DFT results

CsCl-type cobalt monosilicide, ↑↓↑↓ spin stacking of (001) planes by PBEsol → density of states within about 0.4 eV of the Fermi level 0.667 states/eV per atom, largest spin moment on one atom 0.001 μB, energy relative to the ferromagnetic start 0.53 meV per Co atom
monoclinic TiSn<sub>3</sub>S<sub>4</sub>Se<sub>4</sub> (space group Pm), ε_[010] = +1.5%, uniaxial by rev-vdW-DF2 → density of states within about 0.4 eV of the Fermi level 0.298 states/eV per atom, energy relative to the unstrained cell 1.444 meV/atom, uniaxial stress, positive in tension 1.209 GPa
tetragonal La<sub>2</sub>CoGa<sub>10</sub> (space group I4/mmm) by r2SCAN → density of states within about 0.4 eV of the Fermi level 0.296 states/eV per atom
monoclinic Lu<sub>6</sub>As<sub>3</sub>Sb<sub>2</sub>Bi (space group C2/m) by r2SCAN → density of states within about 0.4 eV of the Fermi level 0.124 states/eV per atom
TaIrGe (space group P-42m) by PBEsol → density of states within about 0.4 eV of the Fermi level 0.252 states/eV per atom, shear modulus (Hill average) 72.78 GPa, Young's modulus (Hill average) 194.6 GPa, elastic constant C11 285.7 GPa, elastic constant C12 160.7 GPa, elastic constant C13 154.8 GPa
orthorhombic HfCoSi (space group Pnma), (010) biaxial strain, ε<sub>∥</sub> = +2%, ε<sub>⊥</sub> = 0 by rMS-RPBEl → density of states within about 0.4 eV of the Fermi level 0.662 states/eV per atom
tetragonal MgIrAgIn (space group P-42m) by PBEsol → density of states within about 0.4 eV of the Fermi level 0.349 states/eV per atom
rhombohedral HfNb<sub>3</sub>O<sub>8</sub> (space group R-3m), (0001) biaxial strain, ε<sub>∥</sub> = +2%, ε<sub>⊥</sub> = 0 by LDA → density of states within about 0.4 eV of the Fermi level 0.799 states/eV per atom
Zr4HfTaMo2C8 (space group C2/m), -2% biaxial strain in the (001) plane by r2SCAN → density of states within about 0.4 eV of the Fermi level 0.311 states/eV per atom, energy relative to the unstrained cell 17.68 meV/atom, mean in-plane stress, positive in tension -12.07 GPa
orthorhombic TiNbMo<sub>14</sub> (space group Cmmm), ε_[001] = +3%, uniaxial by r2SCAN → density of states within about 0.4 eV of the Fermi level 0.564 states/eV per atom, uniaxial stress, positive in tension 7.888 GPa
In2BiSe (space group Cmmm) by vdW-DF3-opt1 → density of states within about 0.4 eV of the Fermi level 0.360 states/eV per atom
monoclinic Sc<sub>6</sub>Zr<sub>3</sub>SO<sub>2</sub> (space group C2/m) by optB88-vdW → density of states within about 0.4 eV of the Fermi level 0.982 states/eV per atom
orthorhombic MgZr<sub>6</sub>Al (space group Amm2) by MS-PBEl → density of states within about 0.4 eV of the Fermi level 0.900 states/eV per atom
orthorhombic ZrAuSn (space group Pnma) by TM → density of states within about 0.4 eV of the Fermi level 0.444 states/eV per atom
orthorhombic MgCd<sub>2</sub>Y<sub>3</sub>Au<sub>2</sub>Ag (space group Ama2) by TM → density of states within about 0.4 eV of the Fermi level 0.679 states/eV per atom
TaW2 (space group P63/mmc) by LDA → density of states within about 0.4 eV of the Fermi level 0.819 states/eV per atom
Al5Te6 (space group C2/m), on the lattice of In5Te6 by HSE06 → density of states within about 0.4 eV of the Fermi level 0.245 states/eV per atom
monoclinic C<sub>4</sub>H<sub>9</sub>As<sub>7</sub> (space group P2<sub>1</sub>/m) by rVV10 → density of states within about 0.4 eV of the Fermi level 0.154 states/eV per atom
trigonal Sn<sub>6</sub>Ge<sub>5</sub>C (space group P3m1) by PBEsol → density of states within about 0.4 eV of the Fermi level 0.239 states/eV per atom
orthorhombic TiRuSi (space group Pnma), uniaxial ε_[010] = +2%, ε<sub>⊥</sub> = 0 by PBEsol (remark: doubtful: the average over energy may be far from the value at the Fermi level itself, and can even change the other way) → density of states within about 0.4 eV of the Fermi level 0.576 states/eV per atom
tetragonal RhPdIn<sub>2</sub> (space group P4/mmm), ordered, space group P4/mmm, 67% unlike pairs by rVV10 (remark: doubtful) → density of states within about 0.4 eV of the Fermi level 0.515 states/eV per atom, energy relative to the Fm-3m order -10.79 meV/atom
rhombohedral La<sub>2</sub>YNi<sub>9</sub> (space group R-3m), under +1.12% shear between [0001] and [1-100] by vdW-DF-C09 → density of states within about 0.4 eV of the Fermi level 1.000 states/eV per atom
cubic diyttrium tricarbide (Y<sub>2</sub>C<sub>3</sub>) (space group I-43d), ε_[110] = -2%, uniaxial by r2SCAN → density of states within about 0.4 eV of the Fermi level 0.293 states/eV per atom, energy relative to the unstrained cell 0.438 meV/atom, uniaxial stress, positive in tension -2.702 GPa
rhombohedral MnFeCo<sub>4</sub>Ga<sub>2</sub> (space group R3m), (11-20) plane strained biaxially by +1.2% by PBEsol → density of states within about 0.4 eV of the Fermi level 0.591 states/eV per atom, spin polarisation near the Fermi level 25.78 %, largest spin moment on one atom 2.816 μB, energy relative to the unstrained cell 4.058 meV/atom, mean in-plane stress, positive in tension 4.656 GPa